cubic Ca<sub>3</sub>Rh<sub>4</sub>Sn<sub>4</sub> (I-43m, no. 217) | DFT-r2SCAN | net magnetization: 0.00 Bohr magnetons per atom
orthorhombic BaTi<sub>2</sub>O<sub>5</sub> (Pnma, no. 62) | DFT-r2SCAN | net magnetization: 0.00 Bohr magnetons per atom
Zn2GeSe4 (I-4) | DFT-HSE06 | net magnetization: 0.00 Bohr magnetons per atom
rhombohedral Ba<sub>3</sub>IrAu (R3, no. 146) | optB86b-vdW | net magnetization: 0.00 Bohr magnetons per atom
fresnoite-type Rb<sub>2</sub>V<sub>3</sub>O<sub>8</sub> | DFT-r2SCAN (remark: the magnetic order is undecided) | net magnetization: 0.08 Bohr magnetons per atom
tetragonal BiGa<sub>2</sub>S<sub>4</sub> (P4/nnc, no. 126) | r2SCAN+rVV10 | net magnetization: 0.00 Bohr magnetons per atom
monoclinic Sc<sub>4</sub>SbTe<sub>4</sub> (C2/m, no. 12) | r2SCAN+rVV10 | net magnetization: 0.00 Bohr magnetons per atom
Mg6Se5S (C2/m) | DFT-r2SCAN | net magnetization: 0.00 Bohr magnetons per atom
Sc4CoAl (F-43m) | revTPSS | net magnetization: 0.00 Bohr magnetons per atom
rhombohedral CaHg(CO<sub>3</sub>)<sub>2</sub> (R-3, no. 148) | DFT-r2SCAN | net magnetization: 0.00 Bohr magnetons per atom
triclinic CuV<sub>2</sub>O<sub>6</sub> (P-1, no. 2) | HSEsol (remark: the magnetic order is undecided) | net magnetization: 0.11 Bohr magnetons per atom
hexagonal LaNi<sub>2</sub>Rh<sub>3</sub> (P6/mmm, no. 191) | DFT-r2SCAN | net magnetization: 0.00 Bohr magnetons per atom
Ca2Cu7 (R-3m) | DFT-r2SCAN | net magnetization: 0.00 Bohr magnetons per atom
monoclinic InTeBr (P2<sub>1</sub>/c, no. 14) | r2SCAN+rVV10 | net magnetization: 0.00 Bohr magnetons per atom
orthorhombic ordered Sc<sub>0.5</sub>Al<sub>0.5</sub>N (Pna2<sub>1</sub>, no. 33) | DFT-HSE06 | net magnetization: 0.00 Bohr magnetons per atom
CuGaSnS4 (I-4) | r2SCANh | net magnetization: 0.00 Bohr magnetons per atom
tetragonal SnO<sub>2</sub> (I-42d, no. 122) | DFT-r2SCAN | net magnetization: 0.00 Bohr magnetons per atom
Y3Rh7P4 (C2/m) | DFT-r2SCAN | net magnetization: 0.00 Bohr magnetons per atom
trigonal PbGe<sub>2</sub>O<sub>6</sub> (P-31m, no. 162) | DFT-r2SCAN | net magnetization: 0.00 Bohr magnetons per atom
takedaite (Ca<sub>3</sub>(BO<sub>3</sub>)<sub>2</sub>) | r2SCANh | net magnetization: 0.00 Bohr magnetons per atom
rhombohedral Rb<sub>4</sub>MgCl<sub>6</sub> (R-3c, no. 167) | r2SCAN+rVV10 | net magnetization: 0.00 Bohr magnetons per atom
Ca3UN4 (I4/mmm) | DFT-r2SCAN | net magnetization: 0.00 Bohr magnetons per atom
orthorhombic CaTiO<sub>3</sub> | r2SCANh | net magnetization: 0.00 Bohr magnetons per atom
orthorhombic HoCrO<sub>3</sub> (Pnma, no. 62) | DFT-r2SCAN (remark: 4f moments left out) | net magnetization: 0.00 Bohr magnetons per atom
La2SnTe (C2/c) | DFT-HSE06 | net magnetization: 0.00 Bohr magnetons per atom
monoclinic Ba<sub>8</sub>AgGa<sub>2</sub> (C2/m, no. 12) | r2SCAN+rVV10 (remark: the magnetic order is undecided) | net magnetization: 0.34 Bohr magnetons per atom
tetragonal Ni<sub>6</sub>AlGe (P4/mmm, no. 123) | DFT-r2SCAN | net magnetization: 0.16 Bohr magnetons per atom
orthorhombic Sc<sub>2</sub>SnTe<sub>4</sub> (Pnma, no. 62) | r2SCAN+rVV10 | net magnetization: 0.00 Bohr magnetons per atom
tetragonal ordered Mg<sub>0.5</sub>Zn<sub>0.5</sub>SiP<sub>2</sub> (I-4, no. 82) | DFT-r2SCAN | net magnetization: 0.00 Bohr magnetons per atom
cubic TiMo<sub>3</sub>N<sub>4</sub> (Pm-3m, no. 221) | DFT-r2SCAN | net magnetization: 0.07 Bohr magnetons per atom
Ru3Rh7 (P-6m2) | DFT-r2SCAN | net magnetization: 0.00 Bohr magnetons per atom
orthorhombic CaCd<sub>2</sub>Se<sub>2</sub>S (Cmc2<sub>1</sub>, no. 36) | r2SCAN+rVV10 | net magnetization: 0.00 Bohr magnetons per atom